Computed values

- GePH6F, sheet: r²SCAN average Ge-site bond length (3 nearest neighbors) 1.522 angstrom